CoNi₂Ge in P4/mmm / PET-OMat-S (machine-learned potential) / softest optical mode frequency at q = 0 (negative if unstable): 165.1 cm-1